compound	space group	case	functional	remark	result
orthorhombic Mg₂ZnAs₂	Ibca, orthorhombic	-	r2SCAN+rVV10	-	shear elastic modulus 31 GPa; modulus of elasticity 80 GPa
rhombohedral NdH₂Br	R3̄m, rhombohedral	-	r2SCAN+rVV10	4f levels left out	computed Eg 2.14 eV
orthorhombic perovskite LaCrO₃	-	neutral missing La atom, La-rich growth conditions	r2SCAN	-	formation energy 9.79 eV
hexagonal CaY₃	P6₃/mmc, hexagonal	-	r2SCAN	-	E_form 0.07 eV per atom
tetragonal CeTa₂Ru₃	P4/mmm, tetragonal	-	r2SCAN	-	volumetric mass density 12.87 g/cm^3; decomposition energy (negative if stable) 4 meV per atom; crystal binding energy relative to isolated atoms 6.91 eV per atom; N(EF) 0.42 per eV per atom
wurtzite-stannite Cu₂HgSiS₄	-	-	r2SCAN+rVV10	-	electron effective mass for density of states calculations 0.22 m0; hole density-of-states effective mass 1.47 m0; smallest splitting between the lowest and next conduction bands near the conduction band minimum 0.50 eV; electron effective mass in the lightest direction 0.18 m0; m*e along the heaviest axis 0.34 m0; splitting between the spin-up and spin-down conduction band minima 0.00 eV
hexagonal Nb₅Si₃B(101̄2)	P6₃/mcm, hexagonal	-	r2SCAN	-	surface energy γ 2.38 J/m²
hexagonal CaIn₂	P6₃/mmc, hexagonal	-	r2SCAN	-	atomic volume 27.0 Å³/atom